When a single tungsten adatom at an A-type step, with its square microfacet, on Os(0001) is calculated with r²SCAN+rVV10, the distance to the nearest Os atom at the step's foot is 2.46 angstrom, the net Bader charge at the bottom of the step is 0.70 e and the magnitude of the Hirshfeld-partitioned spin moment at the step foot is 0.00 μB.